hybrid DFT (HSE06) predicts that Zn replacing Si near the interface of an amorphous SiO2 layer on amorphous InGaZnO4 (distance to interface 1 = 1.0 Å, in a-SiO2, O coordination number 4) (remark: one site in one model; a metastable level; not converged with the cell's size; this method missed its lab check; includes rebonding) has a vertical level above valence band of amorphous InGaZnO4 (charge 0 to -1) of 1.99 eV, a relaxation energy after the vertical transition (charge 0 to -1) of 1.37 eV and a mass-weighted displacement ΔQ between the charge states (0/-1) of 6.4 amu^½ Å.